First-principles data

At the DFT-PBEsol level, MgS3TeZn3 [P3m1, no. 156] (-1.5% uniaxial deformation along [11-20]) shows a mean transverse strain of 0.447 %. At the DFT-PBEsol level, AgCuSi4Zr2 [P-4m2, no. 115] (-1% uniaxial deformation along [110]) shows a lattice constant a of 3.699 Å, a lattice constant c of 9.209 Å, a density of 6.144 g/cm³, a mean distance to the nearest neighbour of 2.597 Å, a shortest distance from Si to its first shell of neighbours of 2.536 Å and a longest distance from Si to its first shell of neighbours of 2.800 Å. According to DFT (LDA), Bi-2212 (Bi2CaCu2O8Sr2) [I4/mmm, no. 139] has a volume of 13.5 Å³ per atom. At the PET-OMAD-S (machine-learned potential) level, t-HfO2 (under +4.5% shear between [100] and [001]) shows a lowest optical phonon at the zone centre (negative if imaginary) of 91.95 cm⁻¹. At the DFT-PBE level, O3TeZr2 [Pmm2, no. 25] shows a density of 4.861 g/cm³, a mean distance to the nearest neighbour of 2.167 Å, a lattice constant a of 4.021 Å, a lattice constant b of 7.320 Å, a lattice constant c of 8.312 Å and a mean distance from the Te site to its 4 nearest neighbours of 2.929 Å. At the DFT-PBEsol level, AlCu2Ir [R3m, no. 160] (at a pressure of 5 GPa) shows a volume of 12.4 Å³ per atom. At the DFT-PBEsol level, CaCo2Ge2 [I4/mmm] (on the lattice of CaPd2Ge2) shows a magnetic moment of 0.20 μB per atom. According to PBE+U, CoLiMnO3 [P-1, no. 2] has a largest spin moment on one atom of 3.910 μB.